phonons alone in r2SCAN, at 300 K predicts that rhombohedral Sc2Mg3Cd3 (R3m) has an electron MFP at 300 K from r²SCAN of 12.5 nm.